formula & symmetry & system & theory & remark & density of states N(E) averaged over approximately E$_{F}$ ± 0.4 eV [states/eV per atom] \\
\hline
ordered Zr$_{0.5}$Ti$_{0.5}$Se$_{2}$ & P2/m & cerium substitutional on titanium, 1 of 4 replaced & optPBE-vdW & doubtful: the average over energy may be far from the value at the Fermi level itself, and can even change the other way & 0.514 \\